When one H2 molecule in amorphous HfAl₂O₅ network (at one cell's bottleneck, in a ring of 3 Al, 2 Hf and 5 O atoms, centred 1.85 Å from the nearest atom of the undisturbed glass, closest contact H to O 1.79 Å) is calculated with r2SCAN+rVV10 (remark: not checked against measurements; a learned potential made the glass; for the intact gas, which may also react with the glass), the E_TS − E_gas for permeation (TS: highest point of the easiest path through the glass, gas: free-gas reference state) is 1.39 eV, the migration barrier from the lowest-energy site to the highest saddle point on the most favorable path through the glass is 1.26 eV and the zero-point energy correction to the permeation barrier is 0.18 eV.
We ran rev-vdW-DF2 on r2SCAN+rVV10 geometries on one Ar atom in amorphous Ga₂O₃ network (at one cell's bottleneck, in a ring of 5 Ga and 5 O atoms, centred 1.12 Å from the nearest atom of the undisturbed glass, closest contact Ar to O 2.57 Å) (remark: not checked against measurements; a learned potential made the glass; bonds of the glass change; a lower path may be missing) and found that its E_TS − E_gas for permeation (TS: highest point of the easiest path through the glass, gas: free-gas reference state) is 4.16 eV and its migration barrier from the lowest-energy site to the highest saddle point on the most favorable path through the glass is 2.57 eV.
When one Ar atom in amorphous hydrogenated silicon-rich nitride (SiN:H) with 13 atomic percent hydrogen (simulation cell Si₅₂N₅₆H₁₆) (at one cell's bottleneck, in a ring of 6 Si and 4 N atoms, centred 1.06 Å from the nearest atom of the undisturbed glass, closest contact Ar to H 2.13 Å) is calculated with PBE0-D3(BJ) on r2SCAN+rVV10 geometries (remark: not checked against measurements; the glass is a bond-switching model), the E_TS − E_gas for permeation (TS: highest point of the easiest path through the glass, gas: free-gas reference state) is 5.18 eV and the migration barrier from the lowest-energy site to the highest saddle point on the most favorable path through the glass is 4.92 eV.
We ran PBE0-D3(BJ) on r2SCAN+rVV10 geometries on one CO2 molecule in amorphous GeS₂ network (closest guest–host pair O···S at 2.88 Å, in one cell's bottleneck centred 2.52 Å from the nearest atom of the glass without the guest) (remark: not checked against measurements; a learned potential made the glass; the barrier is only a lower bound for its path) and found that its E_TS − E_gas for permeation (TS: highest point of the easiest path through the glass, gas: free-gas reference state) is 0.39 eV and its migration barrier from the lowest-energy site to the highest saddle point on the most favorable path through the glass is 0.80 eV.